First-principles data

| crystal | space group | case | method | result |
|---|---|---|---|---|
| LaCdSbO | P4/nmm | - | Boltzmann equation in r²SCAN | share of the lattice thermal conductivity that is tunnelling between modes at 300 K by the Boltzmann equation in r2SCAN 5.16 %; ratio of the best direction's lattice thermal conductivity to the worst's at 300 K by the Boltzmann equation in r2SCAN 1.61; lattice thermal conductivity in its worst direction at 300 K by the Boltzmann equation in r2SCAN 1.70 W/(m K); mean width of the phonons, as a share of their frequency, at 300 K by the Boltzmann equation in r2SCAN 3.97 %; mean lattice thermal conductivity in r2SCAN at 300 K 2.39 W/(m K) |
| NaPt4Ge2 | P4_2/mnm | - | r²SCAN, harmonic | root-mean-square displacement of Ge along one axis at 298 K by r2SCAN 0.0803 Å |
| AgIn5Se8 | P-42m | - | strained cells' stresses (r²SCAN+rVV10) | longitudinal modulus, as AMSET was given it 54 GPa |
| ZnBeO2 | I-42d | - | r2SCAN | lattice thermal conductivity in its best direction at 300 K by the Boltzmann equation in r2SCAN 28.22 W/(m K) |
| Rb2SnAs2 | Ibam | - | Boltzmann equation in r²SCAN | share of the lattice thermal conductivity that is tunnelling between modes at 300 K by the Boltzmann equation in r2SCAN 12.97 %; ratio of the best direction's lattice thermal conductivity to the worst's at 300 K by the Boltzmann equation in r2SCAN 2.55; lattice thermal conductivity in its worst direction at 300 K by the Boltzmann equation in r2SCAN 0.49 W/(m K); mean width of the phonons, as a share of their frequency, at 300 K by the Boltzmann equation in r2SCAN 4.06 %; mean lattice thermal conductivity in r2SCAN at 300 K 0.775 W/(m K) |
| ErMn6Sn6 | P6/mmm | - | r2SCAN | bulk modulus 65 GPa |
| CuAlTe2 | I-42d | temperature: 300, carriers: electrons, doping: 19 | AMSET, without screening, in r²SCAN with spin-orbit coupling | Seebeck coefficient with 10¹⁹ electrons per cm³ at 300 K by AMSET -201 μV/K |
| CsBi3Se5 | Pnma | (101) surface | r²SCAN+rVV10 | surface energy 0.4 J/m2 |